Calculated properties

Calculations on oxygen vacancy with incorporated hydrogen near the interface between amorphous ZrO₂ and the amorphous Al₂O₃ beneath it (0.1 Å into the a-Al₂O₃ from interface 1) with r²SCAN (remark: one site in one model; the defect moves or rebonds away from this site; not checked against measurements) yield a binding energy (positive if bound) relative to a free H atom (Fermi level at the CBM of amorphous ZrO2) of 2.86 eV.
With HSE06 on r2SCAN geometries, we obtain for Zr interstitial in a-HfO₂ (for q = 0, averaged over cells with only the lowest-energy site of each counted) (remark: not checked against measurements; a learned potential made the glass; charge or spin leaves the guest in some cells; the glass settled further in some cells) a solution energy (against a free Zr atom) of -4.41 eV.
Calculations on the reaction Pt(MeCp)(CH3)3* + H* → Pt(CH3)3* + MeCpH* on Pt(111) (MeCpH: 1-methylcyclopentadiene) with harmonic transition-state theory on optB88-vdW//rev-vdW-DF2 (remark: the same calculation in rev-vdW-DF2 missed its lab check on barriers; only an estimate, as no saddle converged) yield a log10 of the forward rate constant in s⁻¹ (200 °C, per site at unit coverages) of 5.3, a log10 of the forward rate constant in s⁻¹ (300 °C, per site at unit coverages) of 6.7, a log10 of the forward rate constant in s⁻¹ (400 °C, per site at unit coverages) of 7.7 and a log10 of the backward rate constant in s⁻¹ (300 °C, per site at unit coverages) of -10.2.
With r²SCAN, we obtain for a Naᵢ center in MgZnO₂ (space group Pmc2₁, #26) (chemically ordered alloy) a Bader charge of the Na atom (defect charge +1) of 0.82 e.
Calculations on ZrO₂ in the tetragonal P42/nmc phase with 6.25% tin substitution on the cation sublattice (film constrained in plane to the (111) net of the polar phase, biaxially strained by +2%, own lowest-energy orientation, alloy modeled by one Zr₃₀Sn₂O₆₄ SQS) with r2SCAN+rVV10 (remark: the tetragonal cell is distorted, and is tetragonal only on average) yield an effective coordination number of Sn of 5.8, a mean bond length of Sn of 2.063 Å, an effective coordination number of Zr of 6.3, a mean bond length of Zr of 2.142 Å, an effective coordination number of O of 3.2 and a mean bond length of O of 2.138 Å.
Calculations on an O atom (bonded to 1 In, 1 Ga and 1 Zn; 2.81 Å from the defect) at an O vacancy (charge 0; the missing O was bonded to 2 In and 2 Zn; nearest metals Zn at 1.4 Å, In at 1.8 Å, Zn at 2.3 Å, In at 3.1 Å and Zn at 3.2 Å) in a-InGaZnO (In:Ga:Zn = 1:3:2) with r²SCAN (remark: not checked against measurements; a learned potential made the glass; with the core hole its sign may differ) yield an initial-state O 1s binding-energy shift (relative to its element's mean in the defect-free film) of -0.09 eV and an initial-state O 1s binding-energy shift (relative to the same atom without the defect) of -0.10 eV.
Calculations on Mg on Ti's site next to a vacancy of O in rutile TiO2 (space group P42/mnm) (charge -1, spin 1/2, about C1 symmetry, nucleus: Ti with 6 O at 1.91 to 2.03 Å, 3.53 Å from the atom with the most spin, mean of 2 alike) with DD-PBE0 on HSE06 geometries (remark: not checked against measurements) yield a quadrupole coupling eQVzz/h of ⁴⁷Ti of -13.7 MHz.
With HSE06 ΔSCF on r2SCAN+rVV10 geometries, we obtain for a surface O atom (bonded to H and 3 La, and to Hf of the adsorbate; donating an H bond to N; 0.2 Å below the adsorbate-free surface's top heavy atom) beside the adsorbed product of the step O-Hf(NEtMe)3* + H2O → O-Hf(NEtMe)2(OH)* + HNEtMe (earlier: Hf(NEtMe)4 binds at O-H and loses NEtMe as HNEtMe) on (0001) face of hexagonal-phase La₂O₃ after hydroxylation, with OH at an areal density of 10.0 nm⁻² (coverage 0.83 × 10¹⁴ cm⁻²) (remark: its lab check passed, but had no case like this; one of several forms of this termination; the surface is metastable, as it has a lower form; the substrate's O line converged slowly; the product may have lower forms; a little less sure, as it converged slowly) a core-level O 1s binding-energy shift (relative to the substrate's own line) of 1.87 eV.
Calculations on one triplet O2 molecule in amorphous Na₂Si₂O₅ network (at one cell's bottleneck, in a ring of 3 Na, 3 Si and 6 O atoms, centred 1.8 Å from the nearest atom of the undisturbed glass, closest contact O to Na 2.35 Å) with rev-vdW-DF2 on r2SCAN+rVV10 geometries (remark: not checked against measurements; a learned potential made the glass; bonds of the glass change; the search can miss sites where the gas takes an electron or reacts; one of the path's saddles is unconfirmed, so the barrier may be too low) yield a barrier to permeation (highest point of the easiest path through the glass, relative to the free gas) of 0.87 eV and a barrier to diffusion (highest point of the easiest path through the glass, relative to the lowest site) of 0.89 eV.
Calculations on F_O–La_Hf in baddeleyite-type HfO₂ (charge 0, on the O site with 3 Hf at 2.04 to 2.14 Å, atom: Hf with 6 O at 2.05 to 2.16 Å and 1 F at 2.17 Å, 2.2 Å from the defect) with r2SCAN ΔSCF (remark: such values missed their lab check, which had only other elements; the frozen core may make Hf's shifts 10 to 20% too large) yield a core-level Hf 4f binding-energy shift (relative to the perfect crystal) of 0.33 eV, an initial-state part of the Hf 4f shift (relative to the perfect crystal) of 0.31 eV and a final-state (screening) part of the Hf 4f shift (relative to the perfect crystal) of 0.02 eV.
With ωB97M-V//ωB97X-D3(BJ), we obtain for gas-phase [Cu(iPr-amd)] + O ⟶ [Cu(CH₃CH(CH₃)NC(CH₃)NC(CH₃)CH₃)] + OH (iPr-amd: N,N'-diisopropylacetamidinate) a Eckart tunneling factor at the highest transition state (100 °C) of 1, a Eckart tunneling factor at the highest transition state (200 °C) of 1, a Eckart tunneling factor at the highest transition state (300 °C) of 1 and a Eckart tunneling factor at the highest transition state (400 °C) of 1.
Calculations on the reaction Co(EtCp)2(g) + Al(CH3)3(g) → CoAl(s) + 19/9 cyclo[C(CHCH3)CHCHCHCH](g) + 11/18 H2(g) + 20/9 CH4(g) with rev-vdW-DF2 (remark: this method missed its lab check, putting depositions too far uphill) yield an electronic reaction energy of -0.28 eV, a reaction free energy with each gas at 1 bar (200 °C) of -2.14 eV, a reaction free energy with each gas at 1 bar (300 °C) of -2.49 eV and a reaction free energy with each gas at 1 bar (400 °C) of -2.83 eV.
With HSE06, we obtain for a Cu_Si center in 3C-SiC (space group F-43m, #216) (3C polytype, charge -2, spin 1/2, about C1 symmetry, nucleus: C with 4 Si at 1.87 to 1.91 Å, 4.76 Å from the atom with the most spin, the lower in isotropic coupling's size of 2 such) an isotropic ¹³C hyperfine coupling a of 9.03 MHz, an axial ¹³C hyperfine coupling b (A∥ = a + 2b) of 1.56 MHz, a net spin on the atom (in its Voronoi cell) of 0.014 electrons, a net s spin on the atom (in its PAW sphere) of 0.001 electrons and a net p spin on the atom (in its PAW sphere) of 0.008 electrons.
With r2SCAN molecular dynamics, we obtain for one impact of a neutral 5 eV H atom on single WS₂ sheet (normal incidence, impact line 0.49 Å from a top S atom and 1.42 Å from a W atom 1.6 Å below the top, slab at 0 K) (remark: one trajectory, not a mean) a kinetic energy of the atoms that stay (at the run's end, after 96 fs) of 0.19 eV, a gain in potential energy (at the run's end, after 96 fs) of 0.10 eV and an energy carried off by the damping that stands for the surrounding solid (at the run's end, after 96 fs) of 0.00 eV.
Calculations on one HF molecule in carbon-bridged OSG (SiCOH) with bridging CH₂:O = 1:3 (model Si₃₂C₁₆O₄₈H₃₂) (at one cell's bottleneck, in a ring of 8 Si, 2 C and 6 O atoms, centred 2.17 Å from the nearest atom of the undisturbed glass, closest contact H to O 1.57 Å) with rev-vdW-DF2 on r2SCAN+rVV10 geometries (remark: not checked against measurements; the glass is a bond-switching model) yield a barrier to permeation (highest point of the easiest path through the glass, relative to the free gas) of 0.10 eV and a barrier to diffusion (highest point of the easiest path through the glass, relative to the lowest site) of 0.57 eV.
Calculations on Sb on S's site in free-standing monolayer 1T-ZrS2 with r2SCAN+rVV10+SOC (remark: such values missed their lab check) yield a transition level above valence band (+2/+1) of 0.56 eV, a transition level below conduction band (+2/+1) of 0.94 eV, a transition level relative to the vacuum level (+2/+1) of -6.20 eV, a transition level above valence band (+1/0) of 0.83 eV, a transition level below conduction band (+1/0) of 0.66 eV and a transition level relative to the vacuum level (+1/0) of -5.93 eV.